crystal  system  method  remark  harmonic vibrational wavenumber ν̃ [cm⁻¹]
OH-terminated α-cristobalite SiO2(101) with 4.9 single Si-OH groups per nm²  band of the O-H stretch of hydrogen-bonded OH bonded to Si (one mode per cell) at the reacting site after the step O-SiMe3* + AlMe2(OiPr) → O-AlMe(OiPr)* + SiMe4 (earlier: SiMe3(NMe2) binds at O-H and loses NMe2 as HNMe2), simulation cell of 1.6 nm²  rev-vdW-DF2  such values missed their lab check in r2SCAN+rVV10; the product may have lower forms  2753